r²SCAN predicts that a (10-14)-oriented rhombohedral CaZrO3 surface [R-3] (O-terminated, with 2 O beneath) has an E_surf of 1.1 J m-2.

HSE gives a (0 1 0)-oriented orthorhombic LaMg2NbN4 surface [Pmn21] (Mg2N2-terminated, with N beneath, from the bulk band edges) an IP of 5.3 eV.

r²SCAN gives a (0 0 1)-oriented defect-spinel Al2S3 surface (terminated by 2 S, with 2 Al beneath) an E_surf of 0.3 J m-2.

r²SCAN gives a (0 1 0)-oriented orthorhombic Ba3SrO4 surface [Cmmm] (Ba2O2-terminated, with BaSrO2 beneath, from the bulk band edges) an electron affinity of 0.4 eV.